With r2SCAN+rVV10, we obtain for P21/c-phase HfO2 doped with strontium (3.12% of cations), with oxygen vacancies on 1.56% of oxygen sites for charge compensation and on another 3.12% without compensation (relaxed lattice parameters and positions (zero stress), one Hf31SrO61 SQS, no configurational averaging) a mean Born effective charge of Sr of 2.51 e, a mean Born effective charge of Hf of 5.01 e and a mean Born effective charge of O of -2.59 e.